formula & symmetry & method & remark & formation energy referenced to the R-3m phases of YCuO2 and InCuO2 [meV/atom] \\
\hline
YIn2Cu3O6 & No. 12 & HSE06 hybrid DFT & doubtful: it includes the strain energy of another functional's geometry & 19.48 \\